Calculated properties

Hf2SnSe6 [P-31m], sheet, 1 layer | r2SCAN+D3(BJ) | electron affinity 5.6 eV
ordered Sn0.5Ge0.25Si0.25(110) slab [I-42d, No. 122], 8.6 Å layer with hydrogen surface passivation | MS1 | electron affinity 3.4 eV
ordered In0.5Ga0.5S0.25Se0.75 [Pm, No. 6], free-standing 2D crystal, 1L nanosheet | HSEsol (remark: doubtful) | electron affinity 4.1 eV
Ba2MgS2I2 [I4/mmm], (100) surface, 7.4 Å film | PBEsol | electron affinity 2.5 eV
CsPdO6I(11-20) slab [P312, No. 149], 7.7 Å slab | r2SCAN | electron affinity 5.7 eV
ordered K0.5Na0.5TlO(010) slab [Cm, No. 8], 7.1 Å slab | PBEsol | electron affinity 2.3 eV
Hg2ZnS3(010) slab [Cmc21, No. 36], 3.5 Å slab | PBEsol | electron affinity 4.2 eV
MgHgZn2Te4 [P3m1], (11-20) surface, 11.0 Å film | r2SCAN | electron affinity 3.6 eV
Fr2KYBr6(110) slab [Fm-3m, No. 225], 16.5 Å slab | HSE06 | electron affinity 2.0 eV
Rb2PdBr4Cl2(101) slab [I4/mmm, No. 139], 5.9 Å slab | rev-vdW-DF2 | electron affinity 5.2 eV
LaBrI2 [P21/m], (001) surface, 7.5 Å film | r2SCAN | electron affinity 3.9 eV
alpha-cristobalite SiO2 [P41212], (001) surface, 8.8 Å film | HSE06 | electron affinity 3.8 eV [experimental value: SiO2 (amorphous): electron affinity 0.9 eV (300 K, approximate)]